Computed values

Mg3Nd [Fm-3m]
functional: SOGGA
formation energy: -0.07 eV/atom

NbW3 [P4/mmm]
functional: MACE-MPA-0 (machine-learned potential)
formation energy: -0.06 eV/atom